We ran DFT (PBEsol) on Ni substituting for Co in CoAgAl2 (I-4m2) (1 in 9) and found that its substitution energy is -0.4 eV. When Co on the Pt site in PtTe2 (P-3m1, trigonal) (substitution level 1/9) is calculated with SevenNet-0 (machine-learned potential), the substitution energy is 0.5 eV.